a (010)-oriented monoclinic KCa(NH2)3 surface (P21/c) (H-terminated, with KNH3 beneath, from the bulk band edges) was studied in DFT-HSE06, where its IP equals 4.33 eV. Within DFT-HSE06, the (P(Si)–F(i)) defect complex in zinc-blende SiGe (ordered alloy structure) (remark: P_Si(+1) can rearrange into a lower defect; F_i can rearrange into a lower defect) is found to have an Eb for EF = Ev + Eg/2 (isolated defects minus complex) of 0.33 eV, an Eb for n-type limit, EF = Ec (isolated defects minus complex) of 0.33 eV and an Eb for neutral pair from neutral constituents (isolated defects minus complex) of 1.42 eV. Within DFT-r2SCAN, a (103)-oriented tetragonal AuSn4 surface (I41/a) (AuSn-terminated, with Sn beneath) is found to have an outward relaxation of surface Au atoms relative to the slab center of -0.68 Å and an outward relaxation of surface Sn atoms relative to the slab center of -0.29 Å. A randomly substituted solid solution of PbSe0.743Po0.257 (Fm-3m) was studied in DFT-HSE06, where its calculated Eg equals 0.70 eV. Within DFT-r2SCAN, a (111)-oriented cubic NbFe4Ru surface (F-43m) (Nb-terminated, with Fe beneath) is found to have a work function of 4.18 eV. a (101)-oriented tetragonal LaAuSb2 surface (P4/nmm) (Sb-terminated, with AuSb beneath) was studied in r2SCAN+rVV10, where its outward relaxation of surface Sb atoms relative to the slab center equals 0.11 Å. Within r2SCAN with HSE06 band edges, a H(i) center in hexagonal LiTaO2 (P63/mmc) (at the chemical potential limit most favorable to the defect) (remark: further charges may be stable) is found to have a defect formation energy of the +1 charge state for EF at the valence band edge of 1.43 eV and a defect formation energy of the -1 charge state for EF at the valence band edge of 4.93 eV. Within r2SCAN with HSE06 band edges, a v(Cu) center in monoclinic CuInSeS (Cc) is found to have a trap level Et − Ev (−1/0) of 0.05 eV and a trap depth Ec − Et (−1/0) of 0.95 eV. Within r2SCAN+rVV10 with HSE06 band edges, an In(Sn) center in orthorhombic ZrSnS3 (Pnma) is found to have an E_ZPL (electron capture, initial charge 0) of 0.78 eV, a reorganization energy for electron capture by the q = 0 defect of 0.37 eV, a mean phonon energy ħω for electron capture at q = 0 of 23 meV, a lower limit of the Huang-Rhys parameter for electron capture at q = 0 of 16.3, a classical electron capture barrier for charge state 0 of 0.11 eV and an Eem (radiative e⁻ capture, initial charge 0) of 0.41 eV. a (100)-oriented triclinic CuNbO3F surface (P-1) (F-terminated, with CuNbO2 beneath, from the bulk band edges) was studied in DFT-r2SCAN, where its IP equals 7.61 eV. Within DFT-r2SCAN, a neutral v(S) center in triclinic Bi2S6O21 (P-1) (2i, frac. coords. 0.2 0.67 0.91, μ_S at the S-rich limit) is found to have an energy of formation of 6.94 eV. Magnesium diffusing interstitially in monoclinic zirconia (charge state +2) was studied in DFT-r2SCAN (remark: this method missed its lab check), where its 3D migration barrier equals 2.53 eV.